Formula & Space group & System & Functional & Result \\
\hline
Pt2SSe3 & Pm & - & PBE+D3(BJ) & atomic volume 19.2 A^3/atom \\
CoAl$_3$ & Pm-3m & +2.4% [111] uniaxial strain, lateral dimensions fixed & WC & near-Fermi-level density of states (DOS, window half-width ≈ 0.2 eV) 0.388 states/eV per atom; average band velocity magnitude at E$_F$ 5.418 10⁵ m/s \\
LiRhAl2 & Fm-3m & -1% biaxial strain in the (001) plane & DFT-PBEsol & crystallographic density D$_x$ 5.113 g cm⁻³; avg. NN distance r$_{NN}$ 2.585 Å; shortest Rh nearest-neighbour distance 2.585 Å; first-shell Rh bond distance (max.) 2.585 Å; (001) out-of-plane strain 1.389 % \\
antimony(III) oxide & - & 2D slab & DFT-PBEsol & avg. NN distance r$_{NN}$ 2.041 Å; thickness excluding van der Waals radii 2.751 Å; lattice parameter along the a axis 3.405 Å; lattice parameter b 9.361 Å; average first-shell bond length around the O site 2.094 Å \\